DFT results

Task: estimate the ωB97M-V//ωB97X-D3(BJ) result for gaseous CF3CH2OH (name: 2,2,2-trifluoroethanol) (remark: the ion is at best metastable).
Answer: oxygen 2p content of the orbital containing the added electron in the fragmented negative ion 36 %, carbon 2p content of the orbital containing the added electron in the fragmented negative ion 33 %, hydrogen 1s content of the orbital containing the added electron in the fragmented negative ion 14 %, fluorine 2p content of the orbital containing the added electron in the fragmented negative ion 12 % and root-mean-square (RMS) radius of the attached electron's orbital in the fragmented anion 1.8 Å